[SCAN] YScAl₄N₆ (space group Cm, No. 8), (001)-plane biaxial strain: -0.75%: theoretical VBM–CBM gap = 1.84 eV
[MS2] CrNbS₄ (space group P-6m2, No. 187) (remark: doubtful: it includes the strain energy of another functional's geometry): formation energy per atom = -0.81 eV/atom
[r²SCAN] Zr2Al3C4 (space group P63/mmc): V/N = 12.0 Å^3/atom
[PBE+U] SrCr₂O₅ (space group C2/m, No. 12): largest local magnetic moment (spin contribution) = 2.910 μ_B
[GGA-PBEsol] MnFe₅ (space group P2/m, No. 10): electronic density of states near the Fermi level (within about 0.2 eV) = 1.039 states/eV per atom, spin polarisation near the Fermi level = 45.01 %, largest local magnetic moment (spin contribution) = 2.202 μ_B
[MACE-MPA-0 (machine-learned potential)] FeNiB2 (space group P2/c): V/N = 7.8 Å^3/atom
[revTPSS] L12 Ni₃Pt (remark: doubtful): ⟨vF⟩ = 2.529 10⁵ m/s
[GGA-PBEsol] LiAlSn₂O₆ (space group R3, No. 146) (remark: doubtful): reciprocal of the direction-averaged inverse hole effective mass = 1.838 m₀